Calculated properties

Crystal, Case, Functional, Shortest Pt-Pt internuclear distance in the cluster [Å], Shortest distance to a surface O atom [Å], sum of the Bader charges of the cluster atoms [e], "μ_spin(cluster), Hirshfeld [Bohr magnetons]", Cluster–substrate binding energy excluding the relaxation of the detached cluster (positive = bound) [eV]
"3-atom Pt cluster on the hydroxylated m-HfO₂ (1̄11) surface, with terminal and bridging OH coverages of 2.3 and 2.3 nm⁻²", most stable 3D or vertical isomer, r2SCAN+rVV10, 2.42, 2.12, -0.17, 0.0, 4.82